Calculated properties

GFN1-xTB (tight binding) gives Ti3HfC2N2 [Pmm2] a mean atomic volume of 10 Å3/atom.

PBE gives ZrPt2NiGe4 [Pm] a mean atomic volume of 17 Å3/atom.

PET-OMat-S (machine-learned potential) predicts that cubic cesium tin bromide [Pm-3m] has a mean atomic volume of 41 Å3/atom.

PBE gives ZnLiPt2 [P4/mmm] a mean atomic volume of 14 Å3/atom.